Simulation summary

zinc zirconium niobium oxide ZnZrNb2O8 (P2), (101) slab
functional: r²SCAN+rVV10
remark: a learned potential puts a cut that couldn't be used 0.21 J/m² lower
semilocal electron affinity: 3.96 eV
semilocal ionisation energy: 7.72 eV

BaSrCaWO6 (I-4), (110) surface
functional: DFT-r2SCAN
remark: from the mean of two faces 1.4 eV apart; about 1.3 eV more on a face of like energy
semilocal electron affinity: 1.80 eV
semilocal ionisation energy: 5.33 eV